W2NbVTe8 in Imm2; DFT-LDA (remark: doubtful: it includes the strain energy of another functional's geometry); E_mix (ref. WVTe4 and WNbTe4, both P-6m2) 7.060 meV atom⁻¹